| compound | system | method | remark | defect-induced Zr 3d BE shift in the initial-state approximation (one atom, 2.9 Å from the defect center) [eV] | defect-induced Ti 2p BE shift in the initial-state approximation (one atom, 2.9 Å from the defect center) [eV] | defect-induced Zr 3d BE shift in the initial-state approximation (one atom, 3.0 Å from the defect center) [eV] | change in Ti 2p binding energy on introducing the defect (initial-state model, single-atom value, 3rd highest among 3 kinds of site 3.1 Å from the defect centre) [eV] | initial-state contribution to the defect-induced Ti 2p binding-energy shift ΔE_B of an individual atom 3.1 Å from the defect center (algebraically 2nd highest of 3 distinct shifts at that distance) [eV] | defect-induced Ti 2p core-level binding energy shift (initial-state approximation, single atom at 3.1 Å from the defect centre, highest-valued of 3 groups there) [eV] |
|---|---|---|---|---|---|---|---|---|---|
| TiN(001)/m-ZrO₂(010)/TiN(001) stack with 5.5 extra O atoms per nm² | Al on N's site (2.0 Å into the monoclinic ZrO2(010) from the electrode's outer plane; nearest its centre are Al at 0.0 Å, O at 1.8 Å and O at 1.8 Å) in a stack | PBEsol on r²SCAN geometries | atoms' shifts narrowly missed their lab check; one small model of the interface; includes a wider rearrangement of the stack; atoms move off their sites | 0.37 | -0.18 | 0.11 | -0.38 | -0.21 | -0.07 |